Q: What does ωB97M-V/C-PCM//B3LYP-D4 give for the aqueous reaction H2O + InCl2(NH2)(H2O) → NH3 + InCl2(OH)(H2O) (undissociated molecules at 1 mol/L in pure water, no explicit solvent) (remark: checked against only a few measurements)?
A: The ΔG of reaction (25 °C) is 47.8 kJ mol⁻¹.

Q: What does binary-encounter-Bethe (BEB) theory on Hartree-Fock orbitals with an ωB97M-V threshold give for gaseous WF3Cl (name: chlorotrifluorotungsten) (remark: not checked against measurements; Hartree-Fock's electronic state may differ from DFT's; a ground state's spin is unsure)?
A: The σ_max (total electron-impact ionization) is 9.38 Å² and the electron energy at which the ionization cross section peaks is 96 eV.

Task: estimate the PBEsol (partly with r2SCAN force constants) + T-matrix and Boltzmann transport result for Sb on Si's site in beta-Si3N4 [P63/m] (charge +1, no free-carrier scattering, 1e20 defects/cm³) (remark: the same calculation in r2SCAN missed its lab check on dopants that give free carriers; the defect's scattering is probably a little low; may not be converged in the phonon mesh; this method makes the pure crystal's conductivity far too high).
Answer: κL (⊥ c, 300 K) 46.6 W/(m K) and κph(300 K) along c 86.1 W/(m K)

Q: What does r2SCAN+rVV10 give for a free-standing (0001) film of 7 cation layers cut from wurtzite (P63mc) GaN (bare) (remark: not checked against measurements)?
A: The average bond length d_avg of N coordinated to 3 metal atoms at the surface with negative polarization charge is 1.87 Å and the mean net atomic charge from Bader analysis for nitrogen bonded to 3 cations on the face at the negative end of the polarisation is -1.40 e.

Task: estimate the transition-state theory on optB88-vdW//r2SCAN+rVV10 result for the reaction O-H* + MoO2Br2 → O-MoO2Br* + HBr on amorphous Al2O3 with 7.2 OH per nm² (1.11 nm² cell, gas at 10 Pa) (remark: r2SCAN+rVV10 missed its lab check on sticking probabilities; one patch of a glass that a learned potential made; other bonds change too; the slab has a lower form).
Answer: log10 of the rate constant of the reverse reaction in s⁻¹ at 250 °C 8.1 and log10 of the reaction probability per impingement at T = 250 °C 0.0

Q: What does PBE0-D3(BJ) give for gaseous PCl2(NiPr2)?
A: The P-Cl bond length (central atom to ligand) is 2.090 Å, the P-N bond length (central atom to ligand) is 1.647 Å, the IAO atomic charge at the P centre is 0.79 e and the q_Bader(P), central atom is 1.80 e.

Task: estimate the r2SCAN with semicore states result for an O atom (bonded to 3 In and 1 Zn at 1.97 to 2.21 Å) in amorphous InGaZnO4 (defect-free, quenched sample 3) (remark: such values missed their lab check; a learned potential made the glass).
Answer: ¹⁷O quadrupole coupling C_Q (eQV_zz/h) 3.06 MHz

Task: estimate the PBE0-D3(BJ) on r2SCAN+rVV10 geometries result for the reaction Si-H + H2 → Si-H + H2 of one molecule with one Si-H bond in hydrogenated a-Si containing 10 atomic percent hydrogen (represented by H12Si108) (at one 1.5 Å bond picked as typical, with the attacked Si bonded to H at 1.50, Si at 2.38, Si at 2.39 and Si at 2.41 Å, and the leaving H to 1 Si) (remark: barely checked against measurements; a learned potential made the glass; other bonds change too; probably about 0.2 eV too low, to judge by coupled cluster on molecules).
Answer: activation energy Ea from the lowest-energy pre-reaction state at the bond 2.37 eV

Task: estimate the RPBE//rev-vdW-DF2 result for Ru(PF3)5 (g) + 10 NH3 (g) = Ru (s) + 5 N2 (g) + 5 PH3 (g) + 15 HF (g) (remark: this method missed its lab check, putting depositions too far uphill).
Answer: E_elec(products) − E_elec(reactants) 14.72 eV, reaction Gibbs energy at 200 °C with all gaseous species at partial pressures of 1 bar 2.76 eV, reaction Gibbs energy at 300 °C with all gaseous species at partial pressures of 1 bar 0.71 eV and reaction Gibbs energy at 400 °C with all gaseous species at partial pressures of 1 bar -1.35 eV

Task: estimate the transition-state theory on optB88-vdW//r2SCAN+rVV10 result for the reaction HfI4 → HfI3* + I* on bare (100) face of TiN (1.16 nm² cell, gas at 10 Pa) (remark: r2SCAN+rVV10 missed its lab check on sticking probabilities).
Answer: Arrhenius parameter Ea for the rate constant from the adsorbed state at 250 °C 0.99 eV, log k (base 10, k in s⁻¹) for the surface reaction from the adsorbed state at 250 °C 3.3, log10 of the rate constant of the reverse reaction in s⁻¹ at 250 °C 12.3 and log₁₀ of the forward reaction rate per surface site (s⁻¹) at 250 °C, back reaction ignored 3.2

Task: estimate the PBE0-D3(BJ) on r2SCAN+rVV10 geometries result for the reaction Hf-O + H2O → Hf-OH + H-O of one molecule with one Hf-O bond in HfAl2O5 glass (at one 2.07 Å bond picked for a low transition state, with the attacked Hf bonded to 7 O, and the leaving O to 2 Al and 1 Hf at angles of 103° and 104° to the bond) (remark: not checked against measurements; a learned potential made the glass; other bonds change too; the search is unsure in glasses with a metal; includes a lasting rearrangement of the glass).
Answer: relative energy ΔE of the reactant complex (free gas + empty glass = 0) -0.45 eV

Q: What does HISS + transition-state theory with a kT/h prefactor give for an O vacancy near the interface of SiO2 deposited on the polar faces of GaN (0.7 Å into the amorphous SiO2 from interface 1, the Ga face, (0001), of GaN against SiO2, total charge +2, reaction: H in the O vacancy + H on a nearby anion → the vacancy + H2) (remark: one path at one site in one model; not checked against measurements)?
A: The log10 of the ZPE-corrected reverse rate constant in s⁻¹ at 125 °C is -1.1 and the log10 of the ZPE-corrected reverse rate constant in s⁻¹ at 400 °C is 4.9.

Q: What does r2SCAN+rVV10 give for the reaction Si-N + H2O → Si-OH + H-N of one molecule with one Si-N bond in amorphous Si40O40N18C10H14 cell representing SiOCN with 11 at.% H (at one 1.75 Å bond picked for a low product, with the attacked Si bonded to 2 O and 2 N, and the leaving N to 3 Si at angles of 125° and 126° to the bond, at the transition state) (remark: the glass is a bond-switching model)?
A: The imaginary frequency (rest of the glass fixed) is 971 1/cm, the internuclear distance r between the attacked silicon and the leaving nitrogen is 1.90 Å, the d(Si–O) between the attacked atom and the O from the molecule is 1.99 Å, the O(molecule)–H(transferred) distance is 1.29 Å and the N(leaving)–H(transferred) distance is 1.24 Å.

Task: estimate the PBE0-D3(BJ)//ωB97X-D3(BJ) result for dissociative electron capture by gaseous MoCl5(AsH3) to give MoCl4(AsH3) + Cl⁻ (remark: not checked against measurements).
Answer: thermochemical onset at 0 K -1.71 eV

Q: What does rev-vdW-DF2//r2SCAN+rVV10 give for the reaction Mg* + Cl* + HNMe2(g) → Mg(NMe2)* + HCl(g) at a top Mg atom (originally bonded to 5 Cl) on MgCl2(10-14) surface (1.56 nm² cell) (remark: not checked against measurements)?
A: The ΔE_uptake of the ligand is 1.04 eV.

Task: estimate the DD-r2SCAN result for the H_i–N_O pair in monoclinic HfO2 (on the O site with 3 Hf neighbours at a mean 2.08 Å, net spin 1 μB at charge +1 and 0 μB at charge 0) (remark: one charge is never the lowest (negative U)).
Answer: transition level ε(+/0) measured from the VBM 1.67 eV and transition level ε(+/0) measured down from the CBM 4.91 eV

Q: What does r2SCAN+SOC + Boltzmann transport with a constant relaxation time give for orthorhombic ScNiSn [Pnma] (r2SCAN structure, axes b < a < c) (remark: the same calculation in r2SCAN missed its lab check on Hall coefficients for a constant mean free path; so anisotropic that a polycrystal's value can lie far from the mean)?
A: The ordinary RH (B ∥ a, B → 0, 295 K) is 7.55 ×10⁻¹⁰ m³/C, the ordinary RH at 295 K (H ∥ b, low-field limit, negative if electron-like) is 1.04 ×10⁻¹⁰ m³/C, the low-field ordinary RH (295 K, H ∥ c) is 2.29 ×10⁻¹⁰ m³/C and the orientationally averaged weak-field ordinary Hall coefficient at 295 K is 3.63 ×10⁻¹⁰ m³/C.

Q: What does rev-vdW-DF2 give for the SiBr* ⟶ Br* + Si* dissociation on the Si-terminated (10-12) facet of TaSi2 (remark: not checked against measurements)?
A: The ΔE of reaction with adsorbates at infinite separation is -0.17 eV.

Task: estimate the RPBE//r2SCAN+rVV10 result for the etch step *In + *PH + HCl(g) + H2O(g) → *In-Cl + *PH-H + H2O(g) (HCl splitting its H-Cl bond over In and PH, with H2O as the proton's relay) on InP(100)-(2×2), ending in P dimers with one H each (1.39 nm² cell) (remark: not checked against measurements; a lower path may exist).
Answer: activation barrier relative to the adsorbed state 0.75 eV, saddle-point energy relative to the separated reactants 0.58 eV and reverse barrier from the adsorbed products 1.32 eV

Task: estimate the B2GP-PLYP-D3(BJ)//ωB97X-D3(BJ) result for ion-pair production in the gas phase (e + Fe(CO)4(PH3) → CO⁺ + Fe(CO)3(PH3)⁻ + e) (remark: not checked against measurements; spin-contaminated).
Answer: thermochemical onset at 0 K 14.26 eV

Q: What does PBEsol on HSE06 geometries give for the Va_Si–O_N pair in orthorhombic Si2N2O [Cmc21] (charge -2, spin 1/2, about C1 symmetry, nucleus: N with 2 Si at 1.63 to 1.64 Å, 2.93 Å from the atom with the most spin)?
A: The isotropic hyperfine parameter A_iso of ¹⁴N is 22.8 MHz, the axial part b of the ¹⁴N hyperfine interaction (A∥ = a_iso + 2b) is 3.95 MHz, the CQ(¹⁴N) is -1.26 MHz and the net spin within the atom's Voronoi cell is 0.089 electrons.

Task: estimate the harmonic transition-state theory on r2SCAN+rVV10//rev-vdW-DF2 result for the decomposition SiH3F* → SiH3* + F* over Ni-terminated δ-Ni2Si(100), indexed with b < a < c (remark: the same calculation in rev-vdW-DF2 missed its lab check on barriers; it probably has a faster way to split; only an estimate, as no saddle converged).
Answer: base-10 logarithm of the forward reaction rate constant in s⁻¹ at 200 °C 3.0, base-10 logarithm of the forward reaction rate constant in s⁻¹ at 300 °C 4.6, base-10 logarithm of the forward reaction rate constant in s⁻¹ at 400 °C 5.8, base-10 logarithm of the per-site reverse rate constant in s⁻¹ at 300 °C and unit coverages 6.4 and log10 of the probability of reaction per surface impingement from the gas at 300 °C 0.0

Task: estimate the DFT (r2SCAN) result for the C_i–P_Si pair in 4H-SiC [P63mc] (4H polytype, charge -1, C1 but nearly Cs symmetry, local vibrational mode: the 2nd highest of 3, shared by the defect's C and P).
Answer: change in harmonic wavenumber when the defect's carbon-12 atom is replaced by carbon-13 -16.2 1/cm and harmonic isotopic shift Δν relative to ¹²C on ¹³C labeling of a single site 1.45 Å from the C of the defect -15.0 1/cm

Task: estimate the PBEsol (partly with r2SCAN force constants) + T-matrix and Boltzmann transport result for Sb_As in zincblende InAs [F-43m] (neutral) (remark: the same calculation in r2SCAN missed its lab check; the host's gap nearly or wholly closes in this functional).
Answer: kL (300 K, defect conc. 1e17 cm⁻³) 20.8 W/(m K), κ_lat(300 K) at a defect concentration of 1×10¹⁸ cm⁻³ 20.7 W/(m K), κ_lat(300 K) at a defect concentration of 1×10¹⁹ cm⁻³ 20.1 W/(m K), κL at 300 K with 1 × 10²⁰ defects/cm³ 16.9 W/(m K) and κ_lat(300 K) at a defect concentration of 1×10²¹ cm⁻³ 10.4 W/(m K)